Calculated properties

Cd0.629Mg0.371Se (F-43m), random alloy | r2SCAN+rVV10 | V/N: 27.5 Å³/atom
β-Mn2V2O7 (C2/m), (110) surface, ending in O over O and Mn, from the bulk band edges | r2SCAN+U | ionization potential (IP): 6.15 eV [expt.: Mn2V2O7 (phase not stated): ionisation energy 5.5 eV (n-type film, UPS)]
SrCo2Al9 (P6/mmm), (11-20) surface, ending in 2 Al over 2 Al and SrCo2Al3 and, on the other side, ending in 2 Al over SrCo2Al3 | r²SCAN | γ_avg: 1.55 J m⁻² | average of the principal surface stresses (mean of both faces, tension positive): 0.6 N/m
Sm2Ta2O7Cl2 (C2/m), (001) surface, ending in O over SmO2, from the bulk band edges | r²SCAN (remark: 4f levels left out) | conduction band minimum below the vacuum level: 3.32 eV
Nb5Te4 (I4/m), dilute Mn solute | r²SCAN (remark: it replaces Nb; with a chemical potential of 0.0 eV for the replaced atom) | solution energy relative to the elemental solute: 0.05 eV
LiCa2C3H (P4/mbm), (100) surface, ending in Ca over C, from the bulk band edges | r²SCAN | conduction band minimum below the vacuum level: 0.30 eV
ordered CdTe0.25Se0.75 (R3m), substitutional N impurity at the Te site (N_Te) | HSE06 | (0/-1) charge transition level above the VBM: 0.09 eV | (0/-1) charge transition level below the CBM: 0.83 eV
zircon-type HfO4Si, oxygen–silicon divacancy (Va_O–Va_Si) | r²SCAN (remark: v_O–v_Si can rearrange into a lower defect) | metastable (0/-1) charge transition level above the VBM: 1.46 eV | metastable (-1/-2) charge transition level above the VBM: 1.65 eV
Na4MgTeO6 (C2), Na on Mg's site | HSE06 (remark: further charges may be stable) | (0/-1) charge transition level above the VBM: 1.04 eV | (0/-1) charge transition level below the CBM: 3.57 eV
diamond cubic Si (Fd-3m), In on Si's site next to interstitial C | r²SCAN | (0/-1) charge transition level above the VBM: 0.44 eV
quartz (O2Si) (P3221), complex formed by a substitutional S impurity at the O site and a Li interstitial defect (S_O–Li_i) | r²SCAN (remark: the host may rearrange around S_O–Li_i(-1); the host may rearrange around Li_i(-1)) | pair binding energy for (S_O-Li_i)^{-1} formed from S_O^{0} + Li_i^{-1} (positive means attraction): 0.71 eV
orthorhombic BiSbSe3, substitutional Sn impurity at the Sb site (Sn_Sb) | r2SCAN+rVV10 with HSE06 band edges (remark: further charges may be stable) | FWHM at 300 K of the luminescence from electron capture by a centre of charge 0: 0.33 eV